* AuBe12 [I4/mmm]: DFT (r2SCAN) mean Bader basin volume (Au) 23.1 Å³, mean Bader basin volume (Be) 3.6 Å³
* LaAuOSe [Cmme]: DFT (r2SCAN) mean Bader basin volume (La) 19.8 Å³, mean Bader basin volume (Au) 22.6 Å³, mean Bader basin volume (O) 13.4 Å³, mean Bader basin volume (Se) 27.4 Å³